{"compound": "Li2AgCl3", "space_group": "Immm", "system": "(010) surface, 7.9 Å film", "method": "hybrid DFT (HSE06)", "ionization potential [eV]": 6.77}
{"compound": "PdPtSi2(100) surface", "space_group": "#31", "system": "slab thickness = 3.5 Å", "method": "DFT (LDA)", "work function [eV]": 5.03}
{"compound": "Pd3Ni", "space_group": "#221", "method": "PET-OMat-S (machine-learned potential)", "volume [Å³ per atom]": 14.3}
{"compound": "AlGaO3", "space_group": "#2", "system": "substitutional Pb on the Al site (Pb_Al), 1 out of 6", "method": "DFT-PBE", "remark": "doubtful: it includes the strain energy of another functional's geometry", "substitution energy [eV]": 7.06}
{"compound": "hcp Al", "space_group": "P63/mmc", "system": "(10-10) surface, 4.9 Å film", "method": "DFT-PBE", "work function [eV]": 3.97, "expt.": "Al (Fm-3m): work function = 4.2 eV (average value)"}
{"compound": "Al4GaAs3Sb2", "space_group": "#160", "method": "DFT-PBEsol", "remark": "doubtful: the gap is so narrow that the bands may be crossed or inverted", "computed smallest direct gap [eV]": 0.025}
{"compound": "YCI", "system": "Sc substituting for Y in a sheet, 1 in 8", "method": "RPBE", "remark": "doubtful: it includes the strain energy of another functional's geometry", "substitution energy [eV]": 0.48}
{"compound": "Ti2CuAl", "space_group": "Pmmm", "method": "DFT-PBE", "density of states within about 0.2 eV of the Fermi level [states/eV per atom]": 1.014, "shear modulus (Hill average) [GPa]": 52.92, "Young's modulus (Hill average) [GPa]": 138.0}
{"compound": "AlAgOSe", "space_group": "#160", "method": "PBE+D3(BJ)", "volume [Å³ per atom]": 16.7}
{"compound": "rutile-type ruthenium dioxide(100) surface", "system": "slab thickness = 6.7 Å", "method": "AM05", "density of states within about 0.2 eV of the Fermi level [states/eV per atom]": 0.694}
{"compound": "Na3BSe2S", "space_group": "Cc", "method": "DFT (r2SCAN)", "volume [Å³ per atom]": 22.5}
{"compound": "Cu2MgGeTe4", "space_group": "#82", "system": "neutral interstitial Li (Li_i), 32-atom simulation cell, with respect to the elemental phases", "method": "PBE+D3", "remark": "doubtful: it includes the strain energy of another functional's geometry", "defect formation energy [eV]": -0.59}
{"compound": "AlB2-type niobium diboride", "space_group": "#191", "system": "substitutional Ti on the Nb site (Ti_Nb), 1 out of 8", "method": "DFT (r2SCAN)", "density of states within about 0.4 eV of the Fermi level [states/eV per atom]": 0.308}
{"compound": "NiSi (nickel monosilicide)", "system": "film, in (010) orientation,, ≈8-Å-thick layer", "method": "DFT-PBE", "computed band gap [eV]": 0.00}
{"compound": "SnGeBi2Sb2Te8", "space_group": "#3", "method": "DFT-PBE", "volume [Å³ per atom]": 35.0}
{"compound": "C15 ScAl2", "space_group": "Fd-3m", "system": "neutral Al-on-Sc antisite, 24-atom cell, Sc-rich", "method": "DFT-PBE", "defect formation energy [eV]": 2.49}